Calculated properties

MgYLu in C2; r2SCAN+rVV10 (remark: doubtful: it includes the strain energy of another functional's geometry); energy of mixing from MgY2 and MgLu2 in the R32 structure 12.36 meV/atom